crystal; space group; system; functional; remark; result
Cu3MnS4; I-42m; (112) surface, ending in 3.5 S (out of 4 S) over Cu3Mn; r²SCAN; -; vacuum work function 6.10 eV
clinopyroxene zinc metasilicate; C2/c, #15; zinc-site chromium (Cr_Zn), Wyckoff 4e, x = 0, y = 0.77, z = 0.25; r2SCAN with HSE06 band edges; -; "zero-phonon transition energy for hole capture by the q = 0 defect 3.36 eV; lattice reorganization energy λ (h⁺ capture, initial q = 0) 1.26 eV; avg. phonon energy (h⁺ capture at q = 0) 67 meV; lower limit of the Huang-Rhys parameter for hole capture at q = 0 18.8; classical energy barrier for hole capture by multiphonon emission at charge 0 0.88 eV; emission maximum assuming radiative hole capture by a center of charge 0 2.10 eV"
grossite (CA2); -; aluminum-site magnesium (Mg_Al), frac. coords [0.12, 0.44, 0.74], Wyckoff symbol 8f; r2SCAN with HSE06 band edges; further charges may be stable; spectral width of the emission at T = 300 K (e⁻ capture, initial q = 0) 0.84 eV
triclinic Ti2O(PO4)2; P-1, #2; titanium-site silicon (Si_Ti), Wyckoff 2i, at 0.14 0.38 0.31 in direct coordinates; r2SCAN with HSE06 band edges; -; "unpaired electron count at charge +1 1; unpaired electron count at charge 0 0.00"
chalcopyrite GaAlAs2 (110) surface; -; GaAlAs2-terminated, with GaAlAs2 beneath, from the bulk band edges; HSE06; -; ionization energy 5.55 eV
triclinic NaCa2Si3O8(OH); P-1, #2; silicon self-interstitial (Si_i); r2SCAN with HSE06 band edges; -; "trap level Et − Ev (2+/4+) 3.00 eV; trap depth Ec − Et (2+/4+) 3.76 eV; trap level Et − Ev (+/2+) 4.56 eV; trap depth Ec − Et (+/2+) 2.20 eV; trap level Et − Ev (0/+) 4.57 eV; trap depth Ec − Et (0/+) 2.19 eV"
orthorhombic Rb5GeP3 (001) surface; Pnma, #62; Rb-terminated, with P beneath, from the bulk band edges; HSE06; -; EA 0.91 eV
perovskite yttrium orthochromite (100) surface; -; terminated by 2 O, with Y beneath; r2SCAN+U; -; "height of occupied surface states above the valence-band maximum (VBM) 0.31 eV; onset of empty surface states below the bulk CB edge 0.54 eV; isotropic surface stress f (tensile positive) 0.5 N/m"
FePdTeO6; P42nm; -; r2SCAN+U; -; magnetization M 0.44 μB/atom
monoclinic Ga2Si2O7; P21/c, #14; oxygen self-interstitial (O_i); r2SCAN with HSE06 band edges; further charges may be stable; "unpaired electron count at charge +2 0.00; unpaired electron count at charge +1 1; unpaired electron count at charge 0 0.00; unpaired electron count at charge -2 0.00"
Ti3Sn7O20; Cmmm; Ti on Sn's site, site 2c at 0.5 0 0.5, in the growth that favours it most; r2SCAN with HSE06 band edges; -; E_form at the VBM (q = 0) 0.03 eV
tetragonal Ga2SiS; I-42d, #122; silicon self-interstitial (Si_i); r2SCAN with HSE06 band edges; -; "trap level Et − Ev (+/2+) 0.59 eV; trap depth Ec − Et (+/2+) 1.53 eV; trap level Et − Ev (0/+) 0.99 eV; trap depth Ec − Et (0/+) 1.12 eV; trap level Et − Ev (−/0) 1.39 eV; trap depth Ec − Et (−/0) 0.73 eV"